DFT results

DFT-r2SCAN gives monoclinic RhCu2Al6 in P2/m, monoclinic a lattice constant a of 5.054 Å, a lattice constant b of 4.203 Å, a lattice constant c of 6.896 Å, a density of 4.457 g/cm³, a mean distance to the nearest neighbour of 2.501 Å and a β of the conventional cell of 94.72 °.

DFT-PBEsol predicts that Ca3PSb in Pmm2 (-2.25% biaxial strain in the (010) plane) has a lattice constant a of 4.464 Å, a lattice constant b of 5.322 Å, a lattice constant c of 6.863 Å, a density of 2.780 g/cm³, a mean distance to the nearest neighbour of 2.877 Å and a shortest distance from P to its first shell of neighbours of 2.823 Å.